Computed values

Crystal & Symmetry & Theory & Volume [Å^3/atom] \\
\hline
NbPd$_6$Sb & P4/mmm & r2SCAN+SOC & 16 \\